According to r2SCAN, Na_Sr in strontium scandium titanium oxide SrSc2TiO6 (Pmn21) (site fraction 1/4) has a substitution energy of 4.36 eV. According to PBEsol, the (0001) facet of intermetallic NbRu3 (P63/mmc) (6.5 Å thick film) has a density of states N(E) averaged over approximately E_F ± 0.2 eV of 1.239 states/eV per atom.